Simulation summary

1. LaCo2B2 (I4/mmm), at 12 GPa: optB88-vdW N(E) within ~0.2 eV of E$_{F}$ 0.411 states/eV per atom
2. Al$_{2}$Ga$_{3}$N$_{4}$As (Cm): PBEsol N(E) within ~0.2 eV of E$_{F}$ 0.049 states/eV per atom
3. Al$_{2}$PtRh (Fm$\bar{3}$m): PBEsol N(E) within ~0.2 eV of E$_{F}$ 0.635 states/eV per atom, avg. Fermi velocity v$_{F}$ 4.878 10⁵ m/s, intraband plasma frequency ω$_{p}$ (isotropic average) 6.500 eV, (ρλ)_avg over directions 7.670 10⁻¹⁶ Ω m², total-energy difference E − E_I4/mmm 28.62 meV per atom
4. Ti3NbMoGa3 (P4mm): PBEsol N(E) within ~0.2 eV of E$_{F}$ 1.046 states/eV per atom